DFT results

Na2SrMnV2O8 [P21/c], element: O | r2SCAN+U | oxygen binding energy (weakest-bound atom): 5.14 eV | effective volume of the most weakly bound O atom: -3.6 Å3 | ΔM_tot of the cell on removal of one O atom: -2 Bohr magnetons